1. CrSi [P6$_{3}$/mmc, no. 194], spins antiparallel between neighbouring (11$\bar{2}$0) planes: DFT (PBE) net magnetic moment 0.00 μB/atom
2. Pb$_{2}$TiNbO$_{6}$ [P4/mmm, no. 123]: DFT (PBEsol) net magnetic moment 0.00 μB/atom
3. V$_{3}$Mn$_{3}$Sn$_{2}$ [P$\bar{6}$m2, no. 187], (0001) plane strained biaxially by +1.6%: SCAN (remark: doubtful) net magnetic moment 0.34 μB/atom
4. Ni: r2SCAN meta-GGA net magnetic moment 0.72 μB/atom; vs expt.: saturation moment per atom 0.6 μB (bulk value)
5. YMn₆Sn₆ [P6/mmm]: r2SCAN meta-GGA net magnetic moment 1.11 μB/atom
6. EuNb$_{2}$O$_{6}$ [P4/mmm, no. 123], -2% [001] uniaxial strain: DFT (PBEsol) net magnetic moment 0.74 μB/atom
7. Sr3CaV2O9 [P-62c]: PBE+U net magnetic moment 0.00 μB/atom
8. CuV$_{2}$S$_{4}$ [Fd$\bar{3}$m, no. 227], at a pressure of 1.5 GPa: DFT (PBEsol) net magnetic moment 0.38 μB/atom
9. K$_{2}$CoSe$_{2}$ [Ibam, no. 72], spin-polarized, FM: DFT (PBEsol) net magnetic moment 0.60 μB/atom
10. MnPtTe$_{2}$ [Pmma, no. 51], +2% [100] uniaxial strain: vdW-DF-cx net magnetic moment 0.83 μB/atom
11. Cs$_{2}$NaFeF$_{6}$ [Fm$\bar{3}$m, no. 225]: AM05 net magnetic moment 0.50 μB/atom
12. NiZn$_{2}$MoO$_{6}$ [R3, no. 146]: PBE+U net magnetic moment 0.00 μB/atom